Crystal, Symmetry, System, Method, Remark, Result
amorphous oxide of In and Ga in the atomic ratio 1:5, -, "H atom (neighbours Ga at 1.75 Å (which has 3 O); nearest O at 2.58 and 2.80 Å; H at 0.936 Å) at an O vacancy holding two H (charge +1; as H2; the missing O was bonded to 1 In and 2 Ga; nearest metals Ga at 1.9 Å, Ga at 2.2 Å, In at 2.4 Å, Ga at 3.3 Å and Ga at 3.6 Å)", HSE06 on r²SCAN geometries, a learned potential made the glass; this form is never the stable one in HSE06, net s spin on the atom (in its PAW sphere) 0.047 electrons
first transition state in the aqueous cleavage of the Sb-O bond of Sb(OH)2-OSb(OH)2 (a cluster model of the native oxide of a III-V compound of Sb) by HCl, -, "3 further explicit waters, etchant at 1 mol/L, its parts already together, associative path; at this point: Sb-Cl forms and H transfer", B3LYP-D4/C-PCM, -, Sb-O distance (bond to the leaving group) 2.073 Å; magnitude of the imaginary frequency 680 cm-1; Sb-Cl distance (forming bond) 3.061 Å; angle between the forming bond and the bond to the leaving group 91 degrees
rock salt-type AlN:Ga (33.3% of cations), -, "fully relaxed, single Al32Ga16N48 SQS", r²SCAN, -, lattice constant a 4.103 Å
the gas-phase dissociative electron attachment e⁻ + Mg(NH2)(OtBu) → Mg(OtBu)⁻ + NH2, -, -, PBE0-D3(BJ)//ωB97X-D3(BJ), not checked against measurements, thermochemical threshold energy at 0 K 2.12 eV
"HCl adsorbed on hydroxylated wurtzite ZnO(10-10), with 3.0 terminal OH, 3.0 bridging OH and 3.0 H2O per nm²", -, "coverage 0.75 per nm², intact", rev-vdW-DF2//r²SCAN+rVV10, "not checked against measurements; at best metastable, as a reacted form is lower in r2SCAN+rVV10", adsorption energy (negative if bound) -0.45 eV
Cu, Fm-3m, "cleavage through a sheet of interstitial O in the (111) plane, 4.52 O per nm² or 1 per 4 primitive cells of the plane, neutral cell, cut between atomic planes 2.06 Å apart", r²SCAN, not checked against measurements, "change in the relaxed work of separation per O atom (its segregation energy from the crystal to the new surface, negative if it embrittles) -1.92 eV; relative change in the relaxed work of separation (from the pure crystal's) -44.3 %; relaxed work of separation (both faces together) 1.75 J/m²"
a-Si3N4 with 4.3 NH2/nm² and 4.3 NH/nm², -, "reaction [CH3O3S]* + HfCp(NMe2)3 → NMe2* + [CH3O3S]Hf(C5H5)(NMe2)2 (HfCp(NMe2)3 = (cyclopentadienyl)tris(dimethylamido)hafnium) at a full inhibitor layer of methanesulfonic acid (bound by MeSO3H + NH2* → CH3SO3* + NH3; 3.4 per nm²), less one molecule per cell,, 1.16 nm² supercell", HSE06-D3(BJ)//r²SCAN+rVV10, not checked against measurements; a higher saddle may lie on the way; an unconfirmed saddle; its edge-sharing tetrahedra may be unusually reactive; one patch of a glass that a learned potential made; the slab has a lower form, transition-state energy (relative to the separated reactants) 2.27 eV; activation barrier (from the adsorbed state) 3.36 eV
2H-WS2, P63/mmc, "As on S's site, in the growth that favours it most, with chemical potentials relative to the elements of 0 eV for As and -1.23 eV for S", r²SCAN+rVV10 with HSE06 band edges + a hydrogenic model with r²SCAN's band mass, not checked against measurements, formation energy with Fermi level at valence band top (charge 0) 0.93 eV